Simulation summary

Formula; Space group; Theory; Result
Ba3S2; R-3m; r2SCAN+rVV10; bulk modulus 26 GPa
LaSbO3; R3m; r2SCAN shifted to the HSE06 gap; "refractive index at 589 nm (across c) 1.95; refractive index at 589 nm (along c) 1.90"